Simulation summary

Crystal	Symmetry	Functional	Result
Fr3Sb5O9	P31m, #157	r2SCAN+rVV10	mean Bader effective charge Q_B of Fr 0.88 e; mean Bader effective charge Q_B of Sb 1.80 e; mean Bader effective charge Q_B of O -1.30 e
ZrPd4Al3	R-3m, #166	r²SCAN	mean Bader effective charge Q_B of Zr 1.73 e; mean Bader effective charge Q_B of Pd -1.74 e; mean Bader effective charge Q_B of Al 1.75 e
SrMg9Pt2	I4_1/amd, #141	r²SCAN	mean Bader effective charge Q_B of Sr 1.31 e; mean Bader effective charge Q_B of Mg 0.94 e; mean Bader effective charge Q_B of Pt -4.91 e
α-PbO2-type zinc fluoride	-	r²SCAN	mean Bader effective charge Q_B of Zn 1.53 e; mean Bader effective charge Q_B of F -0.77 e
C16H17NO2	P-1	r2SCAN+rVV10	mean Bader effective charge Q_B of C 0.18 e; mean Bader effective charge Q_B of H 0.04 e; mean Bader effective charge Q_B of O -1.20 e; mean Bader effective charge Q_B of N -1.30 e
Mg2AgZn	P4/mmm, #123	r²SCAN	mean Bader effective charge Q_B of Mg 1.55 e; mean Bader effective charge Q_B of Ag -1.70 e; mean Bader effective charge Q_B of Zn -1.40 e
Y2Zn6Ge3	P-62m	r²SCAN	mean Bader effective charge Q_B of Y 1.65 e; mean Bader effective charge Q_B of Zn 0.01 e; mean Bader effective charge Q_B of Ge -1.13 e
La3IrGa3Ge2	P-62m, #189	r²SCAN	mean Bader effective charge Q_B of La 1.41 e; mean Bader effective charge Q_B of Ir -1.52 e; mean Bader effective charge Q_B of Ga -0.01 e; mean Bader effective charge Q_B of Ge -1.34 e